DFT results

Sr₂Fe₃O₃S₂ (Pbam, #55) by r2SCAN meta-GGA -> splitting between the top valence band and the next same-spin band 0.01 eV
bismuth scandium osmium oxide (BiSc₂OsO₈) (Cmmm, #65) by r2SCAN meta-GGA -> splitting between the top valence band and the next same-spin band 0.17 eV
SrCa₂SbO₆ (P1, #1) by r2SCAN meta-GGA -> splitting between the top valence band and the next same-spin band 0.01 eV
NiSeO₃ (Pnma, #62) by r²SCAN+U -> splitting between the top valence band and the next same-spin band 0.00 eV
rubidium copper palladium fluoride (Rb₂CuPdF₆) (I4/mmm, #139) by r2SCAN meta-GGA -> splitting between the top valence band and the next same-spin band 0.37 eV
potassium thallium cobalt chloride (KTlCoCl₄) (P2₁/m, #11) by r²SCAN+U+rVV10 -> splitting between the top valence band and the next same-spin band 0.00 eV
francium chromium sulfide (FrCr₅S₈) (C2/m, #12) by r2SCAN meta-GGA -> splitting between the top valence band and the next same-spin band 0.07 eV
lithium manganese titanium oxide (Li₃Mn₃Ti₂O₁₀) (P1̄, #2) by r²SCAN+U -> splitting between the top valence band and the next same-spin band 0.24 eV
silver tin fluoride (Ag₂SnF₈) (C2/m, #12) by r2SCAN meta-GGA -> splitting between the top valence band and the next same-spin band 0.01 eV
inverse spinel NiGa₂O₄ (Imma, #74) by r²SCAN+U -> splitting between the top valence band and the next same-spin band 0.22 eV
Ag2Cr2PS6 (C2/m) by r2SCAN meta-GGA -> splitting between the top valence band and the next same-spin band 0.56 eV
BiCu₂O₂(AsO₄) (Pnma, #62) by r2SCAN meta-GGA -> splitting between the top valence band and the next same-spin band 0.00 eV
BiPuCl6 (R-3) by r²SCAN+rVV10 -> splitting between the top valence band and the next same-spin band 0.15 eV, separation of the valence-band edges of the two spin channels 1.85 eV
rubidium palladium bromide (Rb₃Pd₂Br₇) (I4/mmm, #139) by r²SCAN+rVV10 -> splitting between the top valence band and the next same-spin band 0.00 eV
KGaPaBr6 (P-31c) by r²SCAN+rVV10 -> splitting between the top valence band and the next same-spin band 0.00 eV, separation of the valence-band edges of the two spin channels 1.41 eV
Rb2PdRh2S4 (Fmmm) by r2SCAN meta-GGA -> splitting between the top valence band and the next same-spin band 0.01 eV
FeGeO3 clinopyroxene (C2/c) by r²SCAN+U -> splitting between the top valence band and the next same-spin band 0.18 eV
BiRuO4 (C2/c) by r2SCAN meta-GGA -> splitting between the top valence band and the next same-spin band 0.51 eV
Ba2Sr2La2Cu6O13 (Fmm2) by r2SCAN meta-GGA -> splitting between the top valence band and the next same-spin band 0.07 eV
NaEuPS₄ (P2₁/m, #11) by r2SCAN meta-GGA -> splitting between the top valence band and the next same-spin band 0.00 eV, separation of the valence-band edges of the two spin channels 2.42 eV
magnesium zinc cobalt oxide (Mg₆ZnCoO₈) (P4/mmm, #123) by r²SCAN+U -> splitting between the top valence band and the next same-spin band 0.03 eV
rubidium thallium iron oxide (Rb₂TlFeO₄) (I4̄, #82) by r²SCAN+U -> splitting between the top valence band and the next same-spin band 0.26 eV
GdYSe₂F₂ (P4mm, #99) by r2SCAN meta-GGA -> splitting between the top valence band and the next same-spin band 0.00 eV
lithium manganese arsenide (LiMnAs) (P4/nmm, #129) by r2SCAN meta-GGA -> splitting between the top valence band and the next same-spin band 0.00 eV